vdW-DF-cx gives ordered Ta0.5Nb0.5As0.5P0.5 in Imm2, No. 44 a density of states within about 0.4 eV of the Fermi level of 0.230 states/eV per atom.